With vdW-DF2, we obtain for WMoCo6 (P-6m2) (+1% uniaxial strain along [11-20]) a DOS near E<sub>F</sub> (about ±0.2 eV) of 0.707 states/eV per atom, a spin polarization around the Fermi energy of -16.07 % and a largest local spin magnetic moment μ<sub>spin</sub> of 0.379 μB.

With PBEsol, we obtain for TaNbV<sub>2</sub>O<sub>10</sub> (Pm) (-1.2% biaxial strain in the (100) plane) a computed band gap E<sub>g</sub> of 1.72 eV.